Within r2SCAN meta-GGA, S_O in O2RbYb in R-3m (1 out of 14) (remark: doubtful) is found to have a substitution energy of 2.32 eV.

Within DFT (PBEsol), a (100)-oriented AgAlMg2S4 surface in I-42m (film thickness 8.5 Å) is found to have an ionization potential of 6.27 eV.

Au_Al in 2H delafossite AlCuO2 (1 out of 8) was studied in PBEsol+SOC (remark: doubtful), where its net spin moment of the cell equals 0.398 μB, its largest spin moment on one atom equals 0.156 μB and its largest orbital moment on one atom, in size equals 0.042 μB.

Within DFT (PBEsol), Mg_Si× in Ag2MgS4Si in I-42m (32-atom host supercell) (remark: doubtful: the moment doesn't fit the electron count, so bands are partly filled on this k-mesh) is found to have a net spin moment of the cell of 0.904 μB and a largest spin moment on one atom of 0.060 μB.

Nb6MnRh in Pm-3 was studied in HISS, where its density of states within about 0.4 eV of the Fermi level equals 0.564 states/eV per atom.

Within HSE06 hybrid DFT, AgCuIn4Sb2Se4 in C222 (remark: doubtful: it includes the strain energy of another functional's geometry) is found to have an energy of mixing from CuIn2SbSe2 and AgIn2SbSe2 in the I-4m2 structure of -0.409 meV/atom.

Within DFT-LDA, a (110)-oriented CoCuNi surface in P4mm (film thickness 6.9 Å) is found to have a net moment of 0.79 μB per atom.

a (001)-oriented Mn2NiPt6 surface in Fmmm (film thickness 11.6 Å) was studied in r2SCAN meta-GGA (remark: not the ground state), where its density of states within about 0.2 eV of the Fermi level equals 0.758 states/eV per atom, its spin polarisation near the Fermi level equals -7.12 % and its largest spin moment on one atom equals 4.276 μB.